First-principles data

Crystal	Case	Functional	Remark	AR [fΩ m²]	Average reflection probability R [%]	Specific Landauer conductance (per unit area) [×10¹⁵ S/m²]
metal-to-metal interface of fcc Ir(111) with an interfacial O dose of 27.8 × 10¹⁴ at/cm²	bottom-up stacking order, aligned close-packed rows, the two electrodes twinned with respect to each other	PBEsol + SOC + Landauer transport	the same calculation in r2SCAN missed its lab check on sharp joins of pure metals; an idealized interface	1.06	65.7	0.6208
the Σ17 (410)[001] symmetric tilt grain boundary in CsCl-type RhAl	-	LAK + Landauer transport	the same calculation in r2SCAN missed its lab check on pure metals' clean boundaries	2.14	48.7	0.2275